Simulation summary

With r2SCAN, we obtain for an O atom (bonded to 1 In, 1 Ga and 1 Zn; 1.81 Å from the defect) at an O vacancy (charge +2; the missing O was bonded to 2 In, 1 Ga and 1 Zn; nearest metals Ga at 2.1 Å, In at 2.4 Å, Zn at 2.6 Å, In at 2.8 Å and Zn at 3.2 Å) in amorphous InGaZnO$_4$ (remark: such values missed their lab check; a learned potential made the glass; includes a lasting rearrangement of the glass) a C_Q(¹⁷O) of 4.23 MHz and a η (EFG) of 0.79.